First-principles data

1. Mo4Ir (I4/m, No. 87): PBEsol ΔHf 0.07 eV atom⁻¹